Simulation summary

At the LAK on r2SCAN geometries level, an O atom (bonded to 1 In and 2 Ga; 3.01 Å from the defect) at an O vacancy holding one H (charge -1; as H on metal; the missing O was bonded to 1 In, 1 Ga and 2 Zn; nearest metals Ga at 1.9 Å, Zn at 2.4 Å, Zn at 2.5 Å, In at 2.9 Å and Ga at 3.4 Å) in amorphous InGaZnO4 (cooled at 270 K/ps) (remark: such values missed their lab check; a learned potential made the glass; it may ionize in a larger cell; metals trap two of the electrons, and in HSE06 such forms are almost never as stable as charge +1) shows an oxygen-17 quadrupolar coupling C_Q of 4.61 MHz.